Computed values

Within r2SCAN+rVV10 with HSE06 band edges, a bilayer with BiOCl on top of BiClTe is found to have a ΔE_c (BiOCl relative to BiClTe) of -0.253 eV.
Within r2SCAN+rVV10, a film of MoP (10-11) on FeGa3 (111), fit 2 (remark: this method failed a lab check: work of separation) is found to have an interfacial work of separation of 2.69 J m⁻².